DFT results

Within ωB97M-V//r2SCAN+rVV10, the reaction O-Mn(EtCp)* + HCOOH → O-Mn(O2CH)* + EtCpH (co-reactant's ligand exchange; following O-H* + Mn(EtCp)2 → O-Mn(EtCp)* + EtCpH; the grafted Mn is bonded to one O and one OH of the surface) on hydroxylated α-cristobalite SiO$_{2}$(101) with 4.9 single silanols per nm² (1.63 nm² supercell) (remark: not checked against measurements) is found to have an adsorption energy before reaction (negative if bound) of -0.99 eV, a reaction energy (from the separated reactants to the separated products) of -0.36 eV, a reaction energy (from the separated reactants to the adsorbed products, before desorption) of -1.25 eV and a desorption energy of the gaseous product of 0.89 eV.